DFT results

Calculations on electrons in C6H6CaCl2N2O (space group Pc) with HSE06+SOC yield a maximum S²σ/τ at 300 K of 5.6 ×10¹⁰ W/(m K² s), a maximum S²σ/τ at 600 K of 7.8 ×10¹⁰ W/(m K² s) and a maximum S²σ/τ at 900 K of 8.1 ×10¹⁰ W/(m K² s).
Calculations on ordered CuGa0.5Al0.5Te2 (space group #82) (evaluated at temperature T = 300 K) with r2SCAN+rVV10 yield a median free path ℓ of the phonons that carry heat of 270 nm, a median group velocity of heat-carrying phonons of 2.1 km s⁻¹ and a median lifetime of heat-carrying phonons of 110 ps.
Calculations on n-type carriers in HgSnS (space group #63) with r2SCAN+SOC (remark: The undoped crystal's own electrons and holes change the coefficient by 10 μV/K or more up to 10²⁰ per cm³ at 300 K, up to 10²¹ at 600 K and up to 10²¹ at 900 K, and the second set's often at heavier doping and lower temperature too. Those values hang on the overlap, and on giving electrons and holes the same relaxation time. r2SCAN can close a real gap. HSE06 gives these bands no gap) yield a S at carrier concentration 1e+18 cm⁻³ and T = 300 K of -15 μV K⁻¹, a S at carrier concentration 1e+19 cm⁻³ and T = 300 K of -16 μV K⁻¹, a S at carrier concentration 1e+20 cm⁻³ and T = 300 K of -20 μV K⁻¹ and a S at carrier concentration 1e+21 cm⁻³ and T = 300 K of -11 μV K⁻¹.
With HSE06+SOC, we obtain for n-type carriers in Na2CuAs (space group #63) a S at carrier concentration 1e+18 cm⁻³ and T = 900 K of -620 μV K⁻¹, a S at carrier concentration 1e+19 cm⁻³ and T = 900 K of -423 μV K⁻¹, a S at carrier concentration 1e+20 cm⁻³ and T = 900 K of -235 μV K⁻¹ and a S at carrier concentration 1e+21 cm⁻³ and T = 900 K of -89 μV K⁻¹.